Calculated properties

| Compound | System | Functional | Remark | ΔΔE_ads vs. clean surface (positive = weaker binding) [eV] |
|---|---|---|---|---|
| SiH3N(CH3)2 adsorbate on the Si-terminated (011) surface of PtSi (axis setting b < a < c) precovered with 6.3 Cl atoms per nm² | in-plane cell area 1.58 nm² | rev-vdW-DF2 | this method missed its lab check on clean surfaces; it binds differently on the clean surface | 1.03 |
| adsorbed NO on Ru(0001) bearing 1.3 preadsorbed 1,1,1,5,5,5-hexafluoroacetylacetonate (hfac) groups per nm² | 1.59 nm² cell, hfac: hexafluoroacetylacetonate | RPBE//rev-vdW-DF2 | the same calculation in rev-vdW-DF2 missed its lab check on clean surfaces; the clean surface's cell may differ in width | -0.03 |
| CH3CH2OH adsorbed on Ir(111) with a precoverage of 2.9 CH2CHCH2 nm⁻² | in-plane cell area 1.03 nm² | optB88-vdW//rev-vdW-DF2 | the same calculation in rev-vdW-DF2 missed its lab check on clean surfaces; it binds differently on the clean surface | 0.19 |
| AlH3(N(CH3)3) adsorbed on Mo(110) precovered with 3.6 N(CH3)2 per nm² | in-plane cell area 1.12 nm² | optB88-vdW//rev-vdW-DF2 | the same calculation in rev-vdW-DF2 missed its lab check on clean surfaces; the layer rearranges into a higher form than its reference, and a lower one may exist; it may split as it lands; an adsorbed state may be short-lived | 1.23 |
| Rh(CH2CHCH2)2 adsorbed on Rh(111) precovered with 3.8 I per nm² | 1.57 nm² cell | rev-vdW-DF2 | this method missed its lab check on clean surfaces; the clean surface was searched harder than the layer; the clean surface's cell may differ in width | 0.61 |
| Si2Cl6 adsorbed on Ni/Si-terminated NiSi(111) precovered with 1.3 iPr-amd per nm² | 1.54 nm² cell, iPr-amd: N,N'-diisopropylacetamidinate | RPBE//rev-vdW-DF2 | the same calculation in rev-vdW-DF2 missed its lab check on clean surfaces; the clean surface's cell may differ in width | -0.11 |
| MoOCl2 adsorbed on Si-terminated Mo3Si(110) precovered with 17.7 Si per nm² | 1.35 nm² cell | RPBE//rev-vdW-DF2 | the same calculation in rev-vdW-DF2 missed its lab check on clean surfaces; an adsorbed state may be short-lived; the search may have missed a lower arrangement of the layer | 0.28 |
| Al(C2H5)3 adsorbate on Al/Ni-terminated NiAl(110) with a preadsorbed Me-amd density of 3.0 nm⁻² | 1.64 nm² cell, Me-amd: N,N'-dimethylacetamidinate | r2SCAN+rVV10//rev-vdW-DF2 | the same calculation in rev-vdW-DF2 missed its lab check on clean surfaces; the clean surface's cell may differ in width; it binds differently on the clean surface | 0.77 |
| RhCl(CO)2 adsorbed on Si-terminated MnP-type RhSi(011) (axes b < a < c) precovered with 7.6 CH3 per nm² | 1.58 nm² cell | rev-vdW-DF2 | this method missed its lab check on clean surfaces; the surface itself rearranges; the layer rearranges into a higher form than its reference, and a lower one may exist; it may split as it lands; the search may have missed a lower arrangement of the layer | 1.59 |
| Al(N(CH3)2)3 adsorbed on Al-terminated RuAl(100) precovered with 11.2 F per nm² | in-plane cell area 1.61 nm² | rev-vdW-DF2 | this method missed its lab check on clean surfaces; the layer rearranges into a higher form than its reference, and a lower one may exist; the search may have missed a lower arrangement of the layer; it binds differently on the clean surface | -0.39 |
| SiH3CH3 adsorbed on Si-terminated tetragonal MoSi2(112) precovered with 3.6 (Cp) per nm² | in-plane cell area 1.65 nm² | RPBE//rev-vdW-DF2 | the same calculation in rev-vdW-DF2 missed its lab check on clean surfaces; the search may have missed a lower arrangement of the layer; the clean surface's cell may differ in width | 0.07 |
| AlH3(N(CH3)3) adsorbed on Al/Co-terminated CoAl(110) precovered with 6.6 Cl per nm² | in-plane cell area 0.91 nm² | optB88-vdW//rev-vdW-DF2 | the same calculation in rev-vdW-DF2 missed its lab check on clean surfaces; the layer rearranges into a higher form than its reference, and a lower one may exist; it may split as it lands | 0.56 |